Computed values

| formula | space group | case | functional | result |
|---|---|---|---|---|
| MnFeB3 | Cmcm | (001) surface, 8.8 Å film | r²SCAN | mean distance to the nearest neighbour 1.894 Å; distance between the film's outermost nuclei 7.479 Å; shortest distance between two atoms 1.653 Å |
| RuIr2Co2 | P-3m1 | (10-10) surface, 9.2 Å film | GGA-PBEsol | mean distance to the nearest neighbour 2.462 Å; distance between the film's outermost nuclei 8.212 Å; shortest distance between two atoms 2.272 Å |
| K$_3$Na$_2$I$_5$ | Immm, No. 71 | (100) face, 9.5 Å film | HSE | mean distance to the nearest neighbour 3.226 Å; distance between the film's outermost nuclei 7.687 Å; shortest distance between two atoms 3.013 Å |
| PbSn$_5$Te$_6$ | C2/m, No. 12 | (010) face, 20.1 Å film | r²SCAN | mean distance to the nearest neighbour 3.066 Å; distance between the film's outermost nuclei 18.23 Å; shortest distance between two atoms 2.980 Å |
| Ca$_2$CdO$_3$ | - | film with its surfaces parallel to the (001) planes, about 10 Å thick ({110} on the underlying cubic axes), with Mg for the outermost Ca | GGA-PBEsol | mean distance to the nearest neighbour 2.169 Å; height between the outermost atoms 8.007 Å; distance from a replaced site to the nearest atom of the rest of the film 2.018 Å |
| CsHgInCl6 | P312 | (11-20) surface, 10.1 Å film | HSE | mean distance to the nearest neighbour 2.553 Å; distance between the film's outermost nuclei 10.32 Å; shortest distance between two atoms 2.332 Å |
| CrB$_4$ | Pnnm, No. 58 | (001) face, 7.1 Å film | r²SCAN | mean distance to the nearest neighbour 1.760 Å; distance between the film's outermost nuclei 5.477 Å; shortest distance between two atoms 1.652 Å |
| Fe$_2$CoPdNi$_2$ | C2/m, No. 12 | (100) face, 11.3 Å film | GGA-PBEsol | mean distance to the nearest neighbour 2.399 Å; distance between the film's outermost nuclei 9.747 Å; shortest distance between two atoms 2.328 Å |